Computed values

| Compound | Symmetry | Case | Functional | Remark | Calculated band gap [eV] |
|---|---|---|---|---|---|
| UCuBi₂ | P4/nmm | - | HISS | not the ground state | 0.0 |
| C₁₀H₄F₂O₂S | Pnma | pressure: 3 GPa | HSE06+D3 | - | 4.1 |